Compound; Space group; Case; Functional; Remark; Result
MoO2I2 adsorbed on Mo(321) precovered with 16.2 B per nm²; -; 1.11 nm² cell; r²SCAN+rVV10//rev-vdW-DF2; "the same calculation in rev-vdW-DF2 missed its lab check on clean surfaces; it may split as it lands; the search may have missed a lower arrangement of the layer"; E_ads (negative if bound) -3.91 eV
trigonal Ta2N; P-31m; vacancy-assisted iron migration, on Ta's site, paired with a vacancy of Ta; optB86b-vdW on r²SCAN geometries; "not checked against measurements; activation energies built on it missed their lab check"; "migration energy in the (001) plane 3.03 eV; upper-bound activation energy for migration in three dimensions 3.33 eV; highest transition-state energy among the impurity hops, referenced to the ground-state impurity–vacancy complex 1.89 eV"
Zn_6 on bare Si(100)-p(2×2) featuring buckled surface dimers, no passivation; -; unreacted with the surface; HSE06+D3(BJ)//r²SCAN+rVV10; the same calculation in r2SCAN+rVV10 missed its lab check; flat-lying to heaped or upright conversion energy 1.05 eV
regular near-interface Ge–Ge bond in GeO2/Ge(001) model 2; -; 0.0 Å into the Ge from interface 1, total charge 0, reaction: Ge-Ge + HF → Ge-F + H-Ge; r²SCAN+rVV10 + transition-state theory with a kT/h prefactor; "one path at one site in one model; may include a change elsewhere in the stack; the products have a lower arrangement; not checked against measurements"; "log10 of the backward rate constant in s⁻¹, including ZPE correction, at 125 °C -0.2; log10 of the backward rate constant in s⁻¹, including ZPE correction, at 400 °C 5.4"